Calculated properties

[r2SCAN meta-GGA] Ti3Zn2 (I4/mmm): width of hyperbolic range = 0.00 eV, mean interband ε2 from 800 to 2500 nm = 35
[r2SCAN meta-GGA] MgNbAu2 (P4/mmm): width of hyperbolic range = 0.00 eV, mean interband ε2 from 800 to 2500 nm = 27
[r2SCAN meta-GGA] Sr2Rh4Ge3Sb (P-4m2): width of hyperbolic range = 0.00 eV, mean interband ε2 from 800 to 2500 nm = 39
[r2SCAN meta-GGA] Y2Ni2Sn (P4/mbm): width of hyperbolic range = 0.00 eV, mean interband ε2 from 800 to 2500 nm = 38
[r2SCAN meta-GGA] SrRh2Al5 (Immm): width of hyperbolic range = 0.00 eV, mean interband ε2 from 800 to 2500 nm = 41
[r2SCAN+rVV10] In2TeCl (Pmmn): width of hyperbolic range = 0.69 eV, mean interband ε2 from 800 to 2500 nm = 2.0
[r2SCAN meta-GGA] ZnZr4N2S (P-6m2): width of hyperbolic range = 0.00 eV, mean interband ε2 from 800 to 2500 nm = 44
[r2SCAN meta-GGA] Sc2Zn3Sn3 (Pmmm): width of hyperbolic range = 0.00 eV, mean interband ε2 from 800 to 2500 nm = 41
[r2SCAN meta-GGA] ScHfNi2Al4 (Amm2): width of hyperbolic range = 0.06 eV, mean interband ε2 from 800 to 2500 nm = 30
[r2SCAN meta-GGA] YPt3Si (P4mm): width of hyperbolic range = 0.00 eV, mean interband ε2 from 800 to 2500 nm = 30
[r2SCAN meta-GGA] Ca2Mg3Au2Al (Cm): width of hyperbolic range = 0.00 eV, mean interband ε2 from 800 to 2500 nm = 39
[r2SCAN meta-GGA] Ag6Zn6In (P6/mmm): width of hyperbolic range = 0.00 eV, mean interband ε2 from 800 to 2500 nm = 68
[r2SCAN meta-GGA] ScRhZn (Cmcm): width of hyperbolic range = 0.00 eV, mean interband ε2 from 800 to 2500 nm = 32
[r2SCAN meta-GGA] Mg5PtAg4 (P4/mmm): width of hyperbolic range = 0.00 eV, mean interband ε2 from 800 to 2500 nm = 23
[r2SCAN meta-GGA] YAl2Sn (P4/mmm): width of hyperbolic range = 0.00 eV, mean interband ε2 from 800 to 2500 nm = 32
[r2SCAN meta-GGA] Ba2CaPt4In3 (P-4m2): width of hyperbolic range = 0.00 eV, mean interband ε2 from 800 to 2500 nm = 32